Computed values

orthorhombic PtRuW₂ (Pmmm, no. 47) by r2SCAN meta-GGA -> mean atomic volume 15.0 Å³ per atom
monoclinic Al₃Co₂Ni (C2/m, no. 12), -4.5% equibiaxial strain in (001), other strain components zero by r2SCAN meta-GGA (remark: without LO-TO splitting) -> highest optical phonon frequency at Γ 497 cm⁻¹
tetragonal CuGa₃P₂Te₂ (P4̄m2, no. 115) by MACE-MPA-0 (machine-learned potential) -> mean atomic volume 24.3 Å³ per atom
rhombohedral Bi₂CaO₆Sr (R3, no. 146) by r2SCAN+D3(BJ)-ATM -> ε∞ (isotropic average) 4.575, n_avg (long-wavelength limit, mean over directions) 2.139, Δn (ne − no) 0.025
tetragonal Ge₂La₂OY₂ (I4/mmm, no. 139) by DFT-LDA -> mean atomic volume 23.0 Å³ per atom
tetragonal AgAu₂In₂Sn (P4̄m2, no. 115) by DFT (PBEsol) -> room-temperature resistivity 14.4 μΩ cm
Pt3Cd (Pm-3m), +1.6% biaxial strain in the (001) plane by r2SCAN meta-GGA -> density 17.90 g/cm^3, mean distance to the closest neighbouring atom 2.822 Å, shortest Pt–X distance (X in the first shell) 2.822 Å, longest Pt bond length in the first coordination shell 2.876 Å, out-of-plane strain normal to (001) -2.296 %
Li2InBiTe4 (P2/m) by HSE06 hybrid DFT -> formation energy -0.60 eV per atom
tetragonal Hf₄Si₄TaW₃ (I4̄2m, no. 121) by DFT (PBEsol) -> D(E) averaged from about 0.4 eV below to about 0.4 eV above EF 0.487 states/eV per atom
rhombohedral Ba₄FIN₂ (R3̄m, no. 166), cell parameters taken from Ba₄N₂FBr by PBEsol0 -> calculated minimum direct energy gap 2.355 eV
monoclinic InNaSe₃Zr (P2₁/m, no. 11), cell parameters taken from AgInZrSe₃ by r2SCAN meta-GGA -> minimum optical phonon frequency ω_min at the Γ point (imaginary modes negative) 11.01 cm⁻¹
tetragonal CuF₅Fr₂ (P4/mmm, no. 123) by DFT (PBEsol) (remark: doubtful) -> K0 24 GPa
monoclinic AgKO₄Zn₃ (Cm, no. 8), (010) biaxial strain, ε = +0.8% by r2SCAN meta-GGA -> minimum optical phonon frequency ω_min at the Γ point (imaginary modes negative) -43.27 cm⁻¹
trigonal CaCo₂O₆ (P3̄1m, no. 162), uniaxially strained by +1.5% along [112̄0] by HSE12s -> largest local spin magnetic moment μ_spin 1.055 μ_B, axial stress under uniaxial loading (tensile positive) 2.348 GPa
Sn5S4Te (C2/m) by PET-OMAD-S (machine-learned potential) -> formation energy -0.41 eV per atom
BaCu2HfS4 (I222) by rMS-RPBEl -> formation energy -1.11 eV per atom
hexagonal TaZn₅ (P6̄2m, no. 189), cell parameters taken from TaAu₅ by DFT (PBEsol) -> (ρλ)_c 7.497 10⁻¹⁶ Ω m²
monoclinic AuCuI₄RbTl (C2, no. 5), uniaxially strained by +0.5% along [100] by HSE12s -> calculated energy gap 3.80 eV
tetragonal GeMg₄Mn₄Si₃ (I4mm, no. 107) by SevenNet-0 (machine-learned potential) (remark: not the ground state) -> G_VRH 18.94 GPa, Young's modulus (Voigt–Reuss–Hill average) 52.36 GPa, highest Gamma-point phonon wavenumber of the calculated cell 334.9 cm⁻¹, mixing energy relative to MgMnSi and MgMnGe in the P4/nmm structure 0.438 meV per atom, VRH Poisson's ratio 0.382, aggregate compressional wave velocity VP 4.838 km s⁻¹
trigonal HfNb₂O₈Sr (P3̄m1, no. 164), cell parameters taken from SrHfV₂O₈ by DFT (PBEsol) -> minimum optical phonon frequency ω_min at the Γ point (imaginary modes negative) -95.04 cm⁻¹, ε∞ (isotropic average) 3.900, n_avg (long-wavelength limit, mean over directions) 1.975, Δn (ne − no) -0.007
tetragonal Al₂CuNb (P4/mmm, no. 123) by r2SCAN meta-GGA -> product of resistivity and electron mean free path in the ab plane 17.91 10⁻¹⁶ Ω m², (ρλ)_c 15.74 10⁻¹⁶ Ω m²
orthorhombic BiTeV (Pmn2₁, no. 31) by PBEsol+SOC (remark: not the ground state) -> D(E) averaged from about 0.2 eV below to about 0.2 eV above EF 0.745 states/eV per atom, largest local spin magnetic moment μ_spin 1.991 μ_B, highest atom-resolved orbital moment mL in absolute value 0.036 μ_B
tetragonal MoNi (P4/nmm, no. 129) by r2SCAN+rVV10 -> mean atomic volume 13.0 Å³ per atom
beta-beryllium oxide, uniaxially strained by +0.5% along [001] by r2SCAN meta-GGA -> strain energy 0.199 meV per atom, axial stress under uniaxial loading (tensile positive) 2.120 GPa